{"compound": "Ga4BNP4", "space_group": "Cm, monoclinic", "method": "OFR2", "calculated energy band gap [eV]": 0.52}
{"compound": "Zn2Ni6Pt", "space_group": "C2/m, monoclinic", "method": "BEEF-vdW", "calculated energy band gap [eV]": 0.00}